Computed values

formula; system; theory; Ge-F distance at the transition state (a bond that the reaction forms) [Å]; germanium–fluorine separation in the transition state for the bond that breaks [Å]; scissile Ge–Ge bond length in the transition-state geometry [Å]
F-covered Ge(110) with one adatom bound to each topmost Ge; "etch step (*Ge)GeF3 + *Ge-F → *Ge + *Ge + GeF4(g) (GeF4 leaving, with a neighbour's F; once the site has reacted with 2 F2), simulation box with 1.36 nm² in-plane area"; r2SCAN+rVV10; 1.87; 2.03; 3.30